Crystal; Symmetry; Method; Remark; Formation energy [eV/atom]; experiment
Ba4HfSn3O12; Im-3m, No. 229; DFT (PBE); -; -2.5; -
NbAsP; Cm, No. 8; SevenNet-0 (machine-learned potential); -; -0.6; -
CoNi3Si4; R3, No. 146; r2SCAN+rVV10; -; -0.4; -
sodium antimonite; R-3m, No. 166; DFT (PBEsol); -; -1.3; -
CaSn2ZnO4; P4mm, No. 99; DFT (LDA); doubtful: it includes the strain energy of another functional's geometry; -1.9; -
WNbSi2; Pmc21; DFT (PBEsol); doubtful: it includes the strain energy of another functional's geometry; -0.3; -
KLi2AuO2; Ama2; MACE-MPA-0 (machine-learned potential); -; -1.2; -
NdNi9Sn4; I4/mcm, No. 140; DFT (PBE); -; -0.3; -
SrSnS3; Pnma, No. 62; DFT (PBE); -; -1.0; -
ZrNb5C6; C2/m; MACE-MPA-0 (machine-learned potential); -; -0.6; -
SnSi5C3Ge3; Cm; LAK; doubtful: it includes the strain energy of another functional's geometry; 0.4; -
zirconium silicate; Cmmm, No. 65; DFT (PBEsol); -; -3.0; ZrSiO4 (phase not stated): formation enthalpy = -2034.7 kJ/mol (298 K)
TaV6N7; R-3, No. 148; DFT (r2SCAN); doubtful: it includes the strain energy of another functional's geometry; -1.2; -
Ge2ZrSiO6; Pmm2, No. 25; DFT (r2SCAN); -; -2.2; -
Cs4Rb2Mn2O7; P21/c, No. 14; PBE+U; -; -1.7; -
LuGaAl2O6; R3, No. 146; DFT (PBEsol); -; -2.9; -